- O vacancy decorated with 2 H atoms in the interfacial region of amorphous SiO2 on monolayer MoS2, 1.8 Å deep in a-SiO2, measured from interface 1: HSE06+D3(BJ) (remark: one site in one model; not checked against measurements) binding energy (positive if bound) relative to 2 separate atoms of interstitial H 5.1 Å into the amorphous SiO2 (Fermi level at mid-gap of monolayer MoS2) 3.47 eV, binding energy (positive if bound) relative to 2 separate atoms of interstitial H 5.1 Å into the amorphous SiO2 (Fermi level at the CBM of monolayer MoS2) 4.67 eV